formula	case	method	remark	distance from the attacked Ta to the leaving O [Å]	distance from the attacked Ta to the molecule's attacking H [Å]	distance from the molecule's attacking H to the transferred H [Å]	distance from the leaving O to the transferred H [Å]
Ta2O5 glass	reaction Ta-O + H2 → Ta-H + H-O of one molecule with one Ta-O bond, reactant geometry with the molecule by one typical bond, r(Ta–O) = 1.95 Å, θ(Ta–O–Ta) = 145°, CN(attacked Ta) = 6 O, CN(leaving O) = 2 Ta	r2SCAN+rVV10	a learned potential made the glass	1.94	3.26	0.75	3.53